Simulation summary

(100)-oriented Ti2Mo2CN surface in No. 44, 4.2 Å thin film by PBE → avg. NN distance rNN 2.042 Å, distance between the top and bottom atomic planes of the slab 2.883 Å, smallest interatomic separation 1.986 Å
LaCu2Sn2 in P4/nmm, (100) surface, 9.0 Å film by PBE → avg. NN distance rNN 2.731 Å, distance between the top and bottom atomic planes of the slab 7.528 Å, smallest interatomic separation 2.579 Å
(110)-oriented SnSiO4 surface in No. 20, 15.8 Å thin film by PBE → avg. NN distance rNN 1.696 Å, distance between the top and bottom atomic planes of the slab 13.53 Å, smallest interatomic separation 1.610 Å
(11-20)-oriented In2GaAlN4 surface in No. 156, 8.4 Å thin film by PBE → avg. NN distance rNN 1.954 Å, distance between the top and bottom atomic planes of the slab 7.148 Å, smallest interatomic separation 1.814 Å
AgPdAl2 in Fm-3m, (110) surface, 4.4 Å film by PBE → avg. NN distance rNN 2.667 Å, distance between the top and bottom atomic planes of the slab 2.802 Å, smallest interatomic separation 2.622 Å
vacancy-ordered double perovskite Rb2TeCl6 in Fm-3m, (111) surface, 12.2 Å film by r2SCAN → avg. NN distance rNN 2.762 Å, distance between the top and bottom atomic planes of the slab 8.877 Å, smallest interatomic separation 2.535 Å
PdF4 in I41md, (100) surface, 9.9 Å film by PBEsol → avg. NN distance rNN 1.897 Å, distance between the top and bottom atomic planes of the slab 9.494 Å, smallest interatomic separation 1.855 Å
Hf5Zr in P-6m2, (11-20) surface, 6.3 Å film by PBEsol → avg. NN distance rNN 2.981 Å, distance between the top and bottom atomic planes of the slab 4.480 Å, smallest interatomic separation 2.974 Å
(111)-oriented Cs2IrCl6 surface in No. 225, 5.8 Å thin film by PBEsol → avg. NN distance rNN 2.586 Å, distance between the top and bottom atomic planes of the slab 2.705 Å, smallest interatomic separation 2.323 Å
α-SnO, two-dimensional structure, 4-layer by PBE+D3(BJ) → avg. NN distance rNN 2.237 Å, thickness between the outermost atoms 16.68 Å, average spacing between adjacent layers 4.778 Å
(10-10)-oriented LiIO3 surface in No. 173, 14.0 Å thin film by PBEsol → avg. NN distance rNN 1.873 Å, distance between the top and bottom atomic planes of the slab 14.27 Å, smallest interatomic separation 1.805 Å
(100)-oriented NbWSi4 surface in No. 12, 16.0 Å thin film by PBEsol → avg. NN distance rNN 2.583 Å, distance between the top and bottom atomic planes of the slab 14.37 Å, smallest interatomic separation 2.527 Å
(110)-oriented Ta4SeS surface in No. 99, 9.4 Å thin film by PBEsol → avg. NN distance rNN 2.569 Å, distance between the top and bottom atomic planes of the slab 7.861 Å, smallest interatomic separation 2.443 Å
(11-20)-oriented In2Ga2AlSb5 surface in No. 160, 4.5 Å thin film by r2SCAN → avg. NN distance rNN 2.665 Å, distance between the top and bottom atomic planes of the slab 3.115 Å, smallest interatomic separation 2.602 Å
(010)-oriented NiCu5 surface in No. 65, 21.2 Å thin film by PBEsol → avg. NN distance rNN 2.484 Å, distance between the top and bottom atomic planes of the slab 19.42 Å, smallest interatomic separation 2.452 Å
(100)-oriented Sc2GaAl3N6 surface in No. 12, 4.5 Å thin film by PBE → avg. NN distance rNN 2.012 Å, distance between the top and bottom atomic planes of the slab 3.214 Å, smallest interatomic separation 1.925 Å